Simulation summary

Within r2SCAN+rVV10, amorphous In48Ga28Zn24 oxide (remark: a learned potential made the glass) is found to have a dens. of 6.19 g/cc.

Si-Sr-O glass (cation ratio Si:Sr = 90:10) was studied in r2SCAN+rVV10 (remark: a learned potential made the glass), where its dens. equals 2.45 g/cc.

indium gallium magnesium oxide glass (In0.71Ga0.16Mg0.13O1.435) was studied in r2SCAN+rVV10 (remark: a learned potential made the glass), where its dens. equals 6.34 g/cc.

Within r2SCAN meta-GGA, amorphous Co76P17Zr7 (remark: a learned potential made the glass) is found to have a dens. of 8.05 g/cc.

Within r2SCAN+rVV10, Se-Te-Ge-Sb glass (29 at.% Te, 22 at.% Ge and 10 at.% Sb, balance Se) (remark: a learned potential made the glass) is found to have a dens. of 4.89 g/cc.

Se-Ge-As-Si glass (16 at.% Ge, 9 at.% As and 7 at.% Si, balance Se) was studied in r2SCAN+rVV10 (remark: a learned potential made the glass), where its dens. equals 3.98 g/cc.

hafnium aluminum oxide glass (Hf0.73Al0.27O1.865) was studied in r2SCAN+rVV10 (remark: a learned potential made the glass), where its dens. equals 8.13 g/cc.

Si-P-O glass (cation ratio Si:P = 82:18) was studied in r2SCAN+rVV10 (remark: a learned potential made the glass), where its dens. equals 2.31 g/cc.

Within r2SCAN meta-GGA, Fe-P-Zr-Co glass (22 at.% P, 19 at.% Zr and 18 at.% Co, balance Fe) (remark: a learned potential made the glass) is found to have a dens. of 7.01 g/cc.

zinc tin gallium oxide glass (Zn0.53Sn0.26Ga0.21O1.365) was studied in r2SCAN+rVV10 (remark: a learned potential made the glass), where its mass density ρm equals 5.916 g/cc, its Young's modulus (Y) equals 108.950 GPa, its average number of nearest neighbors per cation equals 4.757, its bond length averaged over all bonds equals 1.995 angstrom and its formation energy E_f equals -1.721 eV/atom.

Within r2SCAN+rVV10, Te-Ge-Sb glass (22 at.% Ge and 22 at.% Sb, balance Te) (remark: a learned potential made the glass) is found to have a mass density ρm of 5.697 g/cc, a Young's modulus (Y) of 24.479 GPa, a mean coordination number of 2.784, a bond length averaged over all bonds of 2.817 angstrom and a formation energy E_f of 0.032 eV/atom.

Within r2SCAN meta-GGA, Ti-Zr glass (46 at.% Zr, balance Ti) (remark: a learned potential made the glass) is found to have a mass density ρm of 5.604 g/cc, a mean coordination number of 12.08, a bond length averaged over all bonds of 3.039 angstrom and a formation energy E_f of 0.136 eV/atom.